* BCo16Fe8Sn7 in Fm-3m: GGA-PBEsol shear modulus G 61 GPa, E 165 GPa
* RhCu3H in Imma: r²SCAN shear modulus G 60 GPa, E 161 GPa
* GeO4Ti in Cmmm: r2SCAN+rVV10 shear modulus G 133 GPa, E 339 GPa
* tetragonal CsN3 in I4/mcm: r2SCAN+rVV10 shear modulus G 4 GPa, E 12 GPa
* Bi6CdO20P4 in P-1: r²SCAN shear modulus G 38 GPa, E 96 GPa
* In3S2Sb in Pmn21: r2SCAN+rVV10 shear modulus G 21 GPa, E 54 GPa
* Ge2NaNb2OZr2 in P4/nmm: r²SCAN shear modulus G 46 GPa, E 122 GPa
* cubic antiperovskite Ca3OSi: r²SCAN shear modulus G 56 GPa, E 131 GPa
* AsMn8O33Sb15 in Pm: r2SCAN+U shear modulus G 17 GPa, E 46 GPa
* HfW2N4 in Pbcn: r²SCAN shear modulus G 155 GPa, E 394 GPa
* C3NV4 in Pm-3m: r²SCAN shear modulus G 219 GPa, E 529 GPa
* NaSr4YAlCm(BO3)6 in P1: r²SCAN shear modulus G 47 GPa, E 121 GPa
* Cr5N6 in P63/mcm: r²SCAN shear modulus G 186 GPa, E 449 GPa
* MoSb11As12Te36 in Pm: r2SCAN+rVV10 shear modulus G 17 GPa, E 42 GPa
* thortveitite-type In2O7Si2: r²SCAN shear modulus G 69 GPa, E 182 GPa
* CsGa4Pt3 in P4/mmm: r2SCAN+rVV10 shear modulus G 15 GPa, E 40 GPa